First-principles data

| Formula | Space group | Case | Theory | Remark | Result |
|---|---|---|---|---|---|
| wurtzite GaN | P63mc | interstitial Fe, charge +3, 5 unpaired electrons, no free-carrier scattering, averaged over directions | HSE06 (partly with r²SCAN force constants) + T-matrix and Boltzmann transport | the same calculation in r2SCAN missed its lab check on dopants that give free carriers; the defect's scattering is probably a little low; leaves out scattering by the defect's spin or reorientation | lattice thermal conductivity at 300 K for a defect concentration of 1 × 10¹⁷ cm⁻³ 238 W/(m K); κL at 300 K with 1 × 10¹⁸ defects/cm³ 231 W/(m K); phonon contribution to the thermal conductivity at 300 K with 1 × 10¹⁹ defects per cm³ 186 W/(m K); phonon thermal conductivity at 300 K and a defect density of 1 × 10²⁰ cm⁻³ 96.5 W/(m K); κph (T = 300 K, n_def = 1 × 10²¹ cm⁻³) 38.8 W/(m K) |
| diamond cubic Si | Fd-3m | Te on Si's site next to Zn on Si's site, in its lowest form at each charge | hybrid DFT (HSE06) | - | minimum principal component of the elastic dipole tensor for q = 0 (positive = expansive) 7.5 eV; intermediate principal elastic dipole component, charge 0 (sign convention: positive = expansive) 9.3 eV; P1 in the 0 charge state (elastic dipole principal values ordered P1 ≥ P2 ≥ P3, positive for dilatation of the crystal) 9.3 eV |
| interstitial hydrogen impurity just beneath the (100) face of rhodium | - | 9 H adatoms per cell (15.5 nm⁻²), the most weakly bound one moved to its preferred site between 2.15 and 4.3 Å deep while the rest remain adsorbed | rev-vdW-DF2 | this method missed its lab check on pure metals | E_rel with respect to H_ads 0.57 eV |
| polar orthorhombic hafnium oxide | #29 | nearest-neighbor La_{Hf}–Zr_{Hf} pair, charge 0, spin 1/2, about C1 symmetry, nucleus: O with 3 Hf at 2.11 to 2.24 Å and 1 La at 2.43 Å, 4.66 Å from the atom with the most spin | PBEsol on HSE06 geometries | a lower, rearranged state exists; the electron may be partly the host's own | ¹⁷O A_iso -2.77 MHz; ¹⁷O anisotropic hfi parameter (A∥ − a)/2 -5.51 MHz; ¹⁷O quadrupolar coupling constant CQ -1.33 MHz; atomic spin population (Voronoi partitioning) 0.034 electrons |
| OH on α-quartz SiO2(0001) with a surface F density of 9.7 nm⁻² | - | adsorbed without dissociation, 0.70/nm² | r²SCAN+rVV10 | - | closest H···F hydrogen-bonding contact, adsorbate O-H as donor 1.99 angstrom; maximum change in O–H bond length upon adsorption 0.003 angstrom |
| decomposition of surface-bound SiH3Cl to surface-bound SiH3 and Cl on Si-terminated IrSi(011) (b < a < c) bearing an F precoverage of 5.1 per nm² | - | simulation cell of 1.57 nm² in the surface plane | harmonic transition-state theory on RPBE//rev-vdW-DF2 | - | log10 of the reverse rate coefficient in s⁻¹ per surface site at 300 °C, for unit coverages of the reacting species -8.2; log10(reaction probability per collision from the gas) at 300 °C, site blocking by the layer ignored -23.6 |
| single Zn adatom at a type-A step edge (square microfacet) of Ru(0001) | - | - | DFT (PBEsol) | the same calculation in r2SCAN+rVV10 missed its lab check on metal adatoms | ΔE_ads at the bottom of the step, from the free atom (negative for exothermic adsorption) -2.765 eV |
| (0001) slab in vacuum with 7 cation layers cleaved from bulk wurtzite ZnO (space group P6_3mc) | - | 2×2 cell, with 2 × (OH⁻ added on the positive face and H⁺ added on the negative face), doped with 2 N for O and 1 O vacancy per 36 Å² cell, dopants in the middle layers | PBEsol on r²SCAN+rVV10 geometries | not checked against measurements; unsure, as the film's gap is nearly or fully closed in r2SCAN+rVV10 | ΔE_sol (reactant NH3, product H2O) 2.685 eV per N |
| SiH2Cl adsorbed on Ni-precovered (15.6 nm⁻²) Si-terminated NiSi2(111) | - | simulation cell of 1.15 nm² in the surface plane | rev-vdW-DF2 | - | q_Bader(ads) 0.02 e; work function change upon adsorption, ΔΦ -0.11 eV; wavenumber of the stiffest harmonic adsorbate mode 1521 cm⁻¹ |
| HfSiO4 | I41/amd | vanadium (V, which isn't a vacancy) on Hf's site, charge -1, spin 1, about Cs symmetry, nucleus: Si with 4 O at 1.62 to 1.63 Å, 2.85 Å from the atom with the most spin | r²SCAN on HSE06 geometries | - | atomic spin population (Voronoi partitioning) 0.000 electrons |
| reaction Al(N(CH3)2)Cl2* → AlCl2* + N(CH3)2* on Al/Cu-terminated θ-CuAl2(101) | - | - | RPBE//rev-vdW-DF2 | this method puts whole depositions too far uphill | reaction energy relative to isolated adsorbed species, without coadsorbate interactions 0.35 eV |
| the reaction Ru(acac)3* → Ru(CH3C(O)CHC(CH2)O)(acac)2* + H* on Al/Ru-terminated RuAl(110) | - | acac: acetylacetonate | harmonic transition-state theory on rev-vdW-DF2 | this method missed its lab check on barriers; the barrier may be far too high, as the path may not begin at the reactant's lowest pose | log10 of the forward rate coefficient in s⁻¹ at 200 °C 10.2; log10 of the forward rate coefficient in s⁻¹ at 300 °C 10.5; log10 of the forward rate coefficient in s⁻¹ at 400 °C 10.8; log10 of the reverse rate coefficient in s⁻¹ per surface site at 300 °C, for unit coverages of the reacting species 5.6; log10 γ at 300 °C, γ = reaction probability per gas-surface collision 0.0 |
| alpha-Al2O3 | R-3c | C on O's site next to a vacancy of O, net spin 1 μB at charge +1 and 0 μB at charge 0, in a metastable form at charge +1 | DFT (r2SCAN) | such energies were too low in their lab check | vertical transition energy for radiative electron capture, initial charge state +1 2.65 eV; optical ionization energy (vertical) for electron detrapping from charge 0 5.12 eV; Eem^vert (h⁺ capture, initial q = 0) 2.03 eV; E_abs for hole photoemission to the valence band from q = +1 (vertical) 4.50 eV |
| diamond (carbon) | - | nearest-neighbor Al_{C}–B_{C} pair, charge -1, spin 1/2, about C3v symmetry, nucleus: C with 4 C at 1.52 to 1.55 Å, 2.28 Å from the atom with the most spin, mean of 3 alike | r²SCAN on HSE06 geometries | in a test radical the isotropic part was over 25% off the all-electron value | carbon-13 contact hyperfine coupling 42.7 MHz; ¹³C anisotropic hyperfine parameter b (A∥ = a + 2b) 4.84 MHz |
| aqueous cleavage of the Si-H bond of Si(OH)-H on an edge of a ten-atom cage cut from silicon and capped with H, as on a (100) face (a cluster model of silicon) by HF2⁻ with NH4⁺ | - | 3 extra explicit H2O, [preassociated etchant] = 1 M, direct route, no adduct | ωB97M-V/C-PCM//B3LYP-D4 | this method missed its lab check | relative Gibbs energy of the pre-reactive complex (25 °C, separated reactants as zero) 25.7 kJ/mol; transition-state Gibbs energy with respect to the separated reactants at 25 °C (Si-F bond forming, Si-H bond breaking, 2 hydrogen transfers) 105.7 kJ/mol; ΔG of the product complex vs. separated reactants (25 °C) -60.1 kJ/mol |
| reaction SiHCl3* → SiCl3* + H* on Si-terminated PtSi(011) (axes b < a < c) precovered with 3.8 PF3 per nm² | - | simulation cell of 1.58 nm² in the surface plane | harmonic transition-state theory on optB88-vdW//rev-vdW-DF2 | the same calculation in rev-vdW-DF2 missed its lab check on clean surfaces' barriers; the layer has a lower arrangement that the search missed; may be too fast, as any rise to the separated fragments isn't counted | log10 of the forward rate coefficient in s⁻¹ at 200 °C 7.4; log10 of the forward rate coefficient in s⁻¹ at 300 °C 8.2; log10 of the forward rate coefficient in s⁻¹ at 400 °C 8.8; log10(reaction probability per collision from the gas) at 300 °C, site blocking by the layer ignored -2.4 |
| InAl3P4 | P-43m | Cu on Al's site, an ordered alloy, in the growth that favours it most, with chemical potentials relative to the elements of -0.08 eV for Cu and -1.28 eV for Al | r²SCAN with HSE06 band edges + a polaron self-interaction correction | not checked against measurements | defect formation energy of the -1 charge state for EF at the valence band edge 2.54 eV; ΔHf (EF = E_VBM + Eg/2) 1.34 eV |
| tetragonal P4mm PbTiO3(001) slab between two Co-terminated CoAl(001) contacts held at the same potential | - | film of 16 cation layers, bottom termination TiO2, top termination PbO, CsCl-structure CoAl electrodes matched to the film lattice, ideal abrupt interfaces, single-domain, P directed away from the bottom interface | PBEsol with a finer k-mesh on r²SCAN+rVV10 geometries | the same calculation in HSE06 missed its lab check; carriers spilled into the film in r2SCAN+rVV10, so barriers and fields reflect a pinned band edge, not the interface | n-type Schottky barrier with polarisation pointing away from the interface 0.66 eV; electron Schottky barrier height with polarization pointing toward the interface -0.14 eV; hole barrier height for polarization directed away from the interface 0.99 eV; p-type Schottky barrier with polarisation pointing towards the interface 1.79 eV |
| O diffusion away from the bulk at the Si-terminated TaSi2(10-12) surface | - | 4.9 oxygen adatoms per square nanometer (5 per cell), all left on the surface but the most weakly bound, which reaches its best buried site no deeper than 2.15 Å from its best site 2.15 to 4.3 Å down | r²SCAN+rVV10 on rescaled rev-vdW-DF2 geometries | not checked against measurements; not the effective barrier, as the route passes a lower minimum that would trap the atom | energy of the saddle point relative to the starting site, without zero-point energy 0.40 eV |
| Si0.5Ge0.5(100) surface with OH on the Si atom and H on the Ge atom of every dimer, on alternating sides of the dimer row | - | etch step (*Ge)2(*GeH)Si(OH) + HF(g) → (*Ge)(*GeH)SiF(OH) + *GeH (HF breaking the Si-Ge back bond), reacting Si: initial d(Si-O) = 1.66 Å, d(Si-Ge) = 2.38, 2.39, 2.46 Å, 2.38 Å bond broken, 1.22 nm² supercell | rev-vdW-DF2//r²SCAN+rVV10 | not checked against measurements; one random arrangement of the alloy | energy change on adsorption of the intact reactant (negative if bound) -0.66 eV; energy of reaction (infinitely separated reactants to product) -0.57 eV; reaction energy E_rxn of product formation at the best site located, referenced to infinitely separated reactants -0.77 eV |
| the gas-phase ion-pair formation e⁻ + GaMe2(iBu) → GaMe2⁻ + iBu⁺ (rearranged) + e⁻ | - | - | CCSD(T)//ωB97X-D3(BJ) | not checked against measurements | Eth (thermochemical, 0 K) 8.72 eV |
| perovskite SrTiO3 with 2 Na for Sr and 1 O vacancy in 8 formula units | - | lowest arrangement found, stress-free, space group P1 | r²SCAN+rVV10 | not checked against measurements; its symmetry isn't settled | largest O displacement magnitude u_max from ideal positions 0.37 angstrom |
| silver interstitial in amorphous Si2N2O | - | most stable site in each amorphous cell, cell-averaged | HSE06 on r²SCAN geometries | not checked against measurements; a learned potential made the glass; the guest binds to a flaw of the glass in some cells; a charge between them is left out, as it didn't stay on the guest | transition level ε(1+/1-) measured from the VBM 2.79 eV |
| unsupported (0001) film of hexagonal (P-3m1) La2O3, 8 cation layers thick | - | indices defined for lattice constants 3.9, 3.9, 6.1 Å, nothing adsorbed | one-shot HSE06 on r²SCAN+rVV10 orbitals and geometries | not checked against measurements; the k-mesh can miss a band edge | electron affinity from the bulk CBM, averaged over both surfaces 0.89 eV |
| amorphous In-Ga-Zn oxide (In:Ga:Zn = 2:1:2) | - | O atom (bonded to 2 In and 1 Zn; to 2 In and 2 Zn without the defect; 3.98 Å from the defect) at interstitial H (charge -1; as a hydroxyl; nearest metals Zn at 2.3 Å, Zn at 2.4 Å, In at 2.4 Å, Zn at 2.5 Å and Ga at 3.3 Å) | HSE06 on r²SCAN geometries | such values missed their lab check; a learned potential made the glass; it may ionize in a larger cell; metals trap two of the electrons, and in HSE06 such forms are almost never as stable as charge +1 | electric quadrupole coupling constant C_Q of the O-17 nucleus 4.16 MHz |
| amorphous In-Ga-O with In:Ga = 2:1 | - | O atom (bonded to 3 In and 1 Ga; 3.03 Å from the defect) at an O vacancy holding one H (charge +1; as H on metal; the missing O was bonded to 4 In; nearest metals In at 2.2 Å, In at 2.2 Å, In at 2.4 Å, In at 2.6 Å and In at 3.6 Å) | LAK on r²SCAN geometries | such values missed their lab check; a learned potential made the glass | electric quadrupole coupling constant C_Q of the O-17 nucleus 2.82 MHz |
| slab of Ge(110) whose top-layer atoms are each capped with one H | - | etch step (*Ge)(*GeH)2Ge(OH) + H2O(g) + NH3(g) → (*Ge)(*GeH)Ge(OH)2 + *GeH2 + NH3(g) (H2O breaking the Ge-Ge chain bond, with NH3 as the proton's relay), periodic slab with a lateral area of 1.36 nm² | HSE06-D3(BJ)//r²SCAN+rVV10 with a ωB97M-V cluster correction | r2SCAN+rVV10 missed its lab check on barriers | energy barrier from the adsorbed reactants to the transition state 2.16 eV; relative TS energy (separated reactants = 0) 1.39 eV; E(TS) − E(adsorbed products) 0.67 eV |
| amorphous InGaZnO4 generated with a cooling rate of 270 K/ps | - | In atom (bonded to 4 O; to 5 O without the defect; 1.77 Å from the defect) at an O vacancy with one H 3.5 Å away (charge -1; as H on metal; the missing O was bonded to 1 In and 3 Zn; the metals nearest to the vacant site are In at 1.6 Å, In at 1.8 Å, Zn at 2.0 Å, Zn at 3.6 Å and In at 3.9 Å) | DFT (r2SCAN) | not checked against measurements; a learned potential made the glass; metals trap two of the electrons, and in HSE06 such forms are almost never as stable as charge +1; includes a lasting rearrangement of the glass; without the cell's charged background, about 0.2 eV higher per unit of positive charge; with the core hole its sign may differ | ΔEB(In 1s, initial state) with respect to the pristine-film In average 0.83 eV; In 1s BE shift (initial state only, same atom, defective minus pristine) 0.72 eV |
| cation-codoped polar orthorhombic Hf0.5Zr0.5O2 containing Y (6.25% of cation sites) and Ta (6.25% of cation sites) | - | epitaxial constraint: polar phase (001), biaxial strain -2%, orientation of lowest energy for this phase, 1 SQS, Hf14Zr14Y2Ta2O64 | DFT (r2SCAN) | not checked against measurements | energy difference from the polar Pca2_1 film, E − E_film(Pca2_1) -21.5 meV per formula unit |
| the reaction cyclo[C(CH2CH3)CH2CH2CHCH]* → EtCpH* + H* on Ir(100) | - | EtCpH: 1-ethylcyclopentadiene | r²SCAN+rVV10//rev-vdW-DF2 | the same calculation in rev-vdW-DF2 missed its lab check | transition-state energy relative to the adsorbed reactant 0.06 eV |
| InAlP2 (P-4m2) with Te on 3.12% of the P sites (6.8×10²⁰ cm⁻³) | - | ordered alloy, periodic array of neutral dopants, at the undoped r2SCAN lattice, no spin-orbit coupling | DFT (r2SCAN) | the same calculation in HSE06 missed its lab check | calculated change in the gap between the host-like VBM and CBM on doping -0.029 eV |
| intermediate species in the vapor-phase oxidative addition Mo(CO)5 + GeH4 → MoH(GeH3)(CO)5 | - | spin singlet, original and newly formed bonds coexisting | PBE0-D3(BJ)//ωB97X-D3(BJ) | not checked against measurements | 298 K enthalpy referenced to the isolated reactants -78.4 kJ/mol |